Simulation summary

Compound  Space group  Case  Theory  Remark  Formation energy relative to that of off-center Cl on Ni's site [eV]
Ni1 Si2  Fm-3m, #225  Cl at a vacancy of Si near Si on Ni's site  DFT-r2SCAN  not checked against measurements; the real crystal may never be dilute in its defects  -0.67